Simulation summary

Compound	Case	Functional	Remark	d_min(Hf_ads···H_surf), nonbonded [Å]	Largest Δd(Hf-O) on adsorption [Å]	Largest Δd(C-O) on adsorption [Å]
Hf(OEt)4 adsorbed on Si0.5Ge0.5(100)-(2×1), with one H on each dimer atom	coverage 0.41 per nm², intact	r2SCAN+rVV10	one random arrangement of the alloy; at best metastable, as a reacted form is lower in r2SCAN+rVV10	2.97	0.034	0.013